Simulation summary

MgInVO4 [No. 74] by DFT (r2SCAN) => electronic density of states near the Fermi level (within about 0.4 eV) 0.140 states/eV per atom, spin polarization around the Fermi energy 100 %, maximum spin magnetic moment on a single atom 1.859 Bohr magnetons
MgCd2Y3Au2Ag [No. 38] by DFT (r2SCAN) => electronic density of states near the Fermi level (within about 0.4 eV) 0.652 states/eV per atom, energy of mixing ΔE_mix (reference states: Mg3Y3Au2Ag and Cd3Y3Au2Ag, both in space group P-62m) -9.333 meV/atom
Zr3O4 [No. 69] by hybrid DFT (HSE06) => electronic density of states near the Fermi level (within about 0.4 eV) 0.179 states/eV per atom
PdAu9Ag2 [P4/mmm], Pt substituting for Au (site 3 of 4), 1 in 36 by MVS => electronic density of states near the Fermi level (within about 0.4 eV) 0.263 states/eV per atom
Hf6O [No. 148], vanadium atom occupying a hafnium lattice site, substitution level 1/24 by DFT (r2SCAN) => electronic density of states near the Fermi level (within about 0.4 eV) 0.589 states/eV per atom
ZrTaIr2 [No. 123] by hybrid DFT (HSE06) => electronic density of states near the Fermi level (within about 0.4 eV) 0.540 states/eV per atom
Sr2Mg4Sn3Bi [No. 115], neutral V_Sn center (5-fold site), simulation box of 30 atoms by hybrid DFT (HSE06) (remark: doubtful) => electronic density of states near the Fermi level (within about 0.4 eV) 0.257 states/eV per atom
La6Al2NO [No. 225], Pb_Al center, substitution level 1/8 by r2SCAN+SOC => electronic density of states near the Fermi level (within about 0.4 eV) 0.524 states/eV per atom
HfZrCTe [No. 164], W_Hf center, substitution level 1/8 by r2SCAN+SOC => electronic density of states near the Fermi level (within about 0.4 eV) 0.279 states/eV per atom
MoSi [P4/nmm], neutral B interstitial, 32-atom cell by SG4 => electronic density of states near the Fermi level (within about 0.4 eV) 0.371 states/eV per atom
ZrNbAlC [P-3m1], Ge substituting for Al, 1 in 8 by DFT (r2SCAN) => electronic density of states near the Fermi level (within about 0.4 eV) 0.361 states/eV per atom
Y8PtSe3S4 [No. 166] by DFT (r2SCAN) => electronic density of states near the Fermi level (within about 0.4 eV) 0.459 states/eV per atom
α-Sr2VO4, Na_Sr center, substitution level 1/10 by r2SCAN+D3(BJ) => electronic density of states near the Fermi level (within about 0.4 eV) 0.257 states/eV per atom, spin polarization around the Fermi energy 90.30 %, net spin magnetization integrated over the cell 3.949 Bohr magnetons, maximum spin magnetic moment on a single atom 0.724 Bohr magnetons
anti-CdI2-type dititanium oxide [No. 164], Gd_Ti center, substitution level 1/18 by SCAN+rVV10 => electronic density of states near the Fermi level (within about 0.4 eV) 0.422 states/eV per atom, spin polarization around the Fermi energy -5.53 %, net spin magnetization integrated over the cell 7.045 Bohr magnetons, maximum spin magnetic moment on a single atom 6.952 Bohr magnetons
HfZr4TiN6 [No. 99], C_N center (site 6 of 6), substitution level 1/24 by DFT (PBEsol) => electronic density of states near the Fermi level (within about 0.4 eV) 0.345 states/eV per atom
Fe6GaSi [No. 123], Os_Fe center (site 2 of 3), doped with 16.7% osmium by hybrid DFT (HSE06) => electronic density of states near the Fermi level (within about 0.4 eV) 0.419 states/eV per atom, spin polarization around the Fermi energy -49.91 %, net spin magnetization integrated over the cell 14.32 Bohr magnetons, maximum spin magnetic moment on a single atom 2.845 Bohr magnetons
Ta3Cr5N4 [P4mm], Mo substituting for Cr (site 5 of 5), 20% Mo by DFT (r2SCAN) (remark: doubtful) => electronic density of states near the Fermi level (within about 0.4 eV) 0.295 states/eV per atom, spin polarization around the Fermi energy -12.08 %, net spin magnetization integrated over the cell 1.565 Bohr magnetons, maximum spin magnetic moment on a single atom 2.494 Bohr magnetons
Be17Ta2 [No. 166], neutral V_Be center (12-fold site), simulation box of 38 atoms by BEEF-vdW => electronic density of states near the Fermi level (within about 0.4 eV) 0.193 states/eV per atom
VZrCN [No. 166], Ti_V center, substitution level 1/8 by DFT (PBEsol) => electronic density of states near the Fermi level (within about 0.4 eV) 0.422 states/eV per atom
SrPdAg4 [No. 187], neutral Ag_Pd center, simulation box of 36 atoms by hybrid DFT (HSE06) => electronic density of states near the Fermi level (within about 0.4 eV) 0.276 states/eV per atom
LaRh2GaGe [No. 107], Zn_Ga center, substitution level 1/5 by DFT (PBEsol) => electronic density of states near the Fermi level (within about 0.4 eV) 0.505 states/eV per atom
Ba4PoI4 [No. 12], Te_I center (5-fold site), substitution level 1/12 by WC => electronic density of states near the Fermi level (within about 0.4 eV) 0.527 states/eV per atom
MgLa14Bi [No. 123], neutral La_i center, simulation box of 32 atoms by HSE12 => electronic density of states near the Fermi level (within about 0.4 eV) 0.946 states/eV per atom
VCrFeSi [No. 216], neutral vanadium-on-iron antisite, simulation box of 32 atoms by DFT (r2SCAN) (remark: doubtful) => electronic density of states near the Fermi level (within about 0.4 eV) 0.591 states/eV per atom, spin polarization around the Fermi energy -74.27 %, net spin magnetization integrated over the cell 10.95 Bohr magnetons, maximum spin magnetic moment on a single atom 1.734 Bohr magnetons
Cu [Fm-3m], Bi substituting for Cu, 1 in 27 by AM05 (remark: doubtful) => electronic density of states near the Fermi level (within about 0.4 eV) 0.324 states/eV per atom
TiMo3Te8 [No. 25], neutral Mo_Te center (site 4 of 4), simulation box of 24 atoms by r2SCAN+rVV10 => electronic density of states near the Fermi level (within about 0.4 eV) 0.519 states/eV per atom
A15 Nb3Ge [Pm-3n], Y substituting for Nb, 1 in 24 by DFT (PBEsol) (remark: doubtful: the average over energy may be far from the value at the Fermi level itself, and can even change the other way) => electronic density of states near the Fermi level (within about 0.4 eV) 1.056 states/eV per atom
HfNiZn11 [No. 2] by hybrid DFT (HSE06) => electronic density of states near the Fermi level (within about 0.4 eV) 0.240 states/eV per atom
Y4CSb2 [Fmmm] by DFT (PBEsol) => electronic density of states near the Fermi level (within about 0.4 eV) 0.699 states/eV per atom
Li3PdGa2Al3 [No. 189] by hybrid DFT (HSE06) => electronic density of states near the Fermi level (within about 0.4 eV) 0.252 states/eV per atom
V2W2CN3 [No. 42] by DFT (r2SCAN) => electronic density of states near the Fermi level (within about 0.4 eV) 0.294 states/eV per atom
HfAuIn [No. 187], Ag_Au center, substitution level 1/12 by DFT (PBEsol) (remark: doubtful) => electronic density of states near the Fermi level (within about 0.4 eV) 0.476 states/eV per atom